compound & symmetry & case & functional & remark & result & measured \\
\hline
geikielite (MgTiO3) & R-3 & Ru substituting for Mg, 1 in 8 & HISS & - & calculated gap between the highest occupied and lowest unoccupied levels 3.384 eV & - \\
magnesium lanthanum platinum oxide MgLa$_{2}$PtO$_{6}$ & P2$_{1}$/c, monoclinic & - & r2SCAN+D3(BJ)-ATM & - & V/N 12.4 Å³ per atom & - \\
titanium indium antimonide Ti$_{5}$In$_{2}$Sb & I4/mmm, tetragonal & (100) face, 8.3 Å thick film & r²SCAN & - & DOS within ~0.2 eV of E$_{F}$ 0.956 states/eV per atom & - \\
InAl4PAs4 & Imm2 & Mg substituting for Al (site 2 of 4), 1 in 20 & HSE & doubtful: it includes the strain energy of another functional's geometry & substitution energy E$_{sub}$ 1.25 eV & - \\
titanium nitride Ti$_{6}$N$_{5}$ & C2/m, monoclinic & (110) face, 4.3 Å thick film & HISS & - & work function Φ 3.26 eV & - \\
HfSnSSe$_{3}$ & Pm, monoclinic & - & r2SCAN+rVV10 & - & V/N 25.4 Å³ per atom & - \\
Hg$_{7}$Se$_{2}$Te$_{5}$ & P1, triclinic & Sb$_\text{Hg}$ (site 5 of 7), 1 out of 14 & GGA-PBEsol & - & calculated gap between the highest occupied and lowest unoccupied levels 0.000 eV & - \\
Pt$_{5}$Zn intermetallic & P4/mmm, tetragonal & (110) face, 9.7 Å thick film & HSE & doubtful & DOS within ~0.2 eV of E$_{F}$ 0.685 states/eV per atom & - \\
ScAg$_{8}$Zn$_{4}$ intermetallic & C2/m, monoclinic & - & BLYP & - & DOS within ~0.4 eV of E$_{F}$ 0.456 states/eV per atom & - \\
indium gallium aluminum arsenide InGa$_{3}$Al$_{4}$As$_{8}$ & C2, monoclinic & - & r²SCAN & - & calculated bandgap energy 1.26 eV & - \\
Cu$_{2}$GeSe$_{2}$Te & Imm2, orthorhombic & (010) face, 11.9 Å thick film & mBEEF & - & EA 4.59 eV & - \\
MgScRhZn intermetallic & F$\bar{4}$3m, cubic & (110) face, 11.3 Å thick film & r²SCAN & - & γ$_{surf}$ 1.31 J/m² & - \\
PdAl2 & Fm-3m & (110) surface, 6.2 Å film & GGA-PBEsol & - & γ$_{surf}$ 1.46 J/m² & - \\
FeRhPd intermetallic & P4/nmm, tetragonal & (100) face, 4.0 Å thick film & GGA-PBEsol & - & γ$_{surf}$ 2.39 J/m² & - \\
Ba2CuSi2O7 & P-421m & - & r2SCAN0 & - & calculated bandgap energy 5.24 eV & - \\
TiMo$_{3}$Si$_{2}$C$_{6}$ & P3m1, trigonal & - & LDA & - & DOS within ~0.4 eV of E$_{F}$ 0.438 states/eV per atom & - \\
cesium zinc bromide CsZnBr$_{3}$ & C2/m, monoclinic & (001) face, 17.4 Å thick film & LDA & - & γ$_{surf}$ 0.14 J/m² & - \\
Sn$_{2}$PO$_{4}$Cl & Ama2, orthorhombic & As$_\text{O}$ (site 3 of 3), 1 out of 24 & HSE & - & calculated widest DOS gap near the Fermi level E$_{F}$ 1.652 eV; calculated gap between the highest occupied and lowest unoccupied levels 1.232 eV; M$_{tot}$ per cell 1 μB; maximum site-projected spin moment 0.317 μB & - \\
ScZrRuCo intermetallic & P4mm, tetragonal & La$_\text{Sc}$, 1 out of 8 & PET-OMat-S (machine-learned potential) & - & substitution energy E$_{sub}$ 1.55 eV & - \\
lanthanum nickel bismuth arsenide LaNi$_{2}$BiAs & P4/nmm, tetragonal & (100) face, 8.8 Å thick film & HSE & - & calculated bandgap energy 0.00 eV & - \\
MnSe & Pmm2 & Ga substituting for Mn (7-fold site), 1 in 12 & SevenNet-0 (machine-learned potential) & doubtful: the cells may differ in a second way, such as a distortion that only some of them made, so their differences needn't come from the stated change & substitution energy E$_{sub}$ -0.37 eV & - \\
Mg$_{5}$Pd$_{4}$Ni intermetallic & P4/mmm, tetragonal & (110) face, 8.5 Å thick film & HSE & doubtful & DOS within ~0.2 eV of E$_{F}$ 0.306 states/eV per atom & - \\
Ti2Fe2Rh2GaAl & P-4m2 & neutral Ti vacancy (site 2 of 2), 32-atom cell, from the pure elements & GGA-PBEsol & doubtful & formation enthalpy 4.51 eV & - \\
brookite TiO$_{2}$ & - & - & HSE12s & - & calculated bandgap energy 4.20 eV & band gap 3.2 eV (brookite) \\